First-principles data

formula & space group & functional & shear modulus μ [GPa] & elastic modulus [GPa] \\
\hline
Mn$_{2}$Au$_{3}$ & #213 & r2SCAN & 39 & 104 \\
V6CoSi & Pm-3 & r2SCAN & 102 & 263 \\
Cs$_{2}$NaTaTe$_{4}$ & #134 & r2SCAN+rVV10 & 7 & 17 \\
Lu$_{7}$Zr$_{8}$N$_{16}$ & #166 & PBEsol & 141 & 345 \\
Mg$_{2}$FeIr$_{2}$ & #139 & r2SCAN & 76 & 185 \\
NiAl$_{2}$GeO$_{6}$ & #146 & r2SCAN+U & 134 & 338 \\
Li$_{6}$Pt$_{2}$Cu & #166 & r2SCAN & 27 & 70 \\
Sr$_{6}$Mn$_{2}$Fe$_{2}$O$_{13}$ & #65 & r2SCAN & 79 & 199 \\